When RbZnScF₆ in P4/nmm, No. 129 is calculated with DFT (r2SCAN), the net spin moment is 0.00 μB/atom. We ran DFT (r2SCAN) on PdTiF₆ in P312, No. 149 and found that its enthalpy of formation is -2.82 eV/atom. We ran G0W0 from r2SCAN, before the exciton on Sr12(O2)13 in P-1 and found that its one-shot GW bandgap before subtracting the exciton binding energy is 3.07 eV. As measured, La2S3 (Pnma) has a density of 4.9 g/cm³ (α, pycnometry). As measured, La2S3 (phase not stated) has a cohesive energy of 6.04 eV per atom (heats of formation). When α-La₂S₃ is calculated with r2SCAN+rVV10, the crystallographic density D_x is 4.98 g/cm³, the ΔE vs. competing phases is -77 meV per atom and the E_coh per atom is 6.08 eV/atom. We ran DFT (r2SCAN) on GdTaVO₆ in P2₁, No. 4 and found that its average volume per atom is 12.3 Å3/atom. We ran r2SCAN+U on Ac₂CoMnO₆ in P6₃mc, No. 186 and found that its net spin moment is 0.00 μB/atom. In the lab, Mn2F5 (phase not stated) shows a Curie-Weiss temperature of -45 K (magnetic susceptibility). When Mn₂F₅ in C2/m, No. 12 (transition: Néel) is calculated with PBE+U fit to orders, the Curie–Weiss temperature Θ_CW from exchange parameters fitted to magnetic orderings is 234 K, the magnon bandwidth from energy mapping is 70 meV and the spin-wave speed c from a spin model fitted to the energies of magnetic orderings is 5.2 km/s. We ran hybrid DFT (HSE06) on TiNbF₈ in Cmmm, No. 65 and found that its largest atomic magnetic moment is 0.41 μ_B, its saturation magnetization is 0.00 T and its energy gain of the FM state over the most stable alternative spin configuration is -10 meV per magnetic atom.